At the r2SCAN meta-GGA level, Fe6GaIr (No. 166) shows a density of states within about 0.2 eV of the Fermi level of 0.485 states/eV per atom, a spin polarisation near the Fermi level of -28.73 %, a shear modulus (Hill average) of 71.19 GPa, a Young's modulus (Hill average) of 188.7 GPa, an elastic constant C11 of 325.0 GPa and an elastic constant C12 of 134.0 GPa.
According to rSCAN, CuS (C2/m) has a density of states within about 0.2 eV of the Fermi level of 0.345 states/eV per atom and a mean Fermi velocity of 4.848 10⁵ m/s.
At the HSE06 hybrid DFT level, BiCu3Te4 (No. 12) shows a density of states within about 0.2 eV of the Fermi level of 0.303 states/eV per atom.
According to MGGAC, Cu2Al3 (P-3m1) (+0.8% uniaxial strain along [1-100]) has a density of states within about 0.2 eV of the Fermi level of 0.207 states/eV per atom.